Simulation summary

Crystal	Space group	Case	Functional	Remark	Result
alpha-Li2O	-	Cr-on-Li substitution, 1 in 32	DFT-r2SCAN	-	net spin moment of the cell 5 μB; largest spin moment on one atom 3.462 μB
GaAlMn2Ge2	Imma	-	DFT-PBEsol	-	energy of formation -0.19 eV per atom
NiCu2Al2	Cm	(010) surface, 3.5 Å film	vdW-DF3-opt2	-	work function 4.45 eV
Ir3Zn	Imm2	(100) surface, 6.8 Å film	DFT-r2SCAN	-	density of states within about 0.2 eV of the Fermi level 1.058 states/eV per atom
Rb2LiCrI6	P-3m1	(10-10) surface, 6.8 Å film	DFT-r2SCAN	-	net moment 0.30 μB per atom
Cu3AgNi	R3m	(11-20) facet, 6.5 Å film	r2SCAN+rVV10	-	calculated band gap 0.00 eV
NiC4N2H8O4	C2/m	-	DFT-r2SCAN	-	largest spin moment on one atom 1.677 μB
Mn	P6_3/mmc	-	DFT-PBEsol	-	density of states within about 0.2 eV of the Fermi level 1.195 states/eV per atom; mean Fermi velocity 3.011 10⁵ m/s
Hf3Ge2	P4/mbm	-	r2SCAN+SOC	-	density of states within about 0.4 eV of the Fermi level 0.603 states/eV per atom
NbLaBa2O6	C2/m	-	HSE12s	-	calculated widest gap near the Fermi level 4.803 eV; calculated gap between filled and empty levels 4.803 eV
V2PdTe6	C2/m	sheet, 2 layers	r2SCAN+rVV10	-	net moment 0.35 μB per atom
InAgCu2P2O8	C2/m	-	DFT-PBEsol	-	mean electron mass 0.56 electron masses
BaTiPt	P4/nmm	Ni substituting for Pt, 1 in 8	DFT (LDA)	doubtful: it includes the strain energy of another functional's geometry	substitution energy 1.99 eV
awaruite (FeNi3)	-	Re-on-Ni substitution, 1 in 24	optB88-vdW	doubtful	net spin moment of the cell 35.38 μB
Sn3NiIr2Sc3	P31m	-	LAK	-	density of states within about 0.4 eV of the Fermi level 0.277 states/eV per atom
Ni2TbSi2	I4/mmm	-	DFT-HSE06	-	net moment 1.26 μB per atom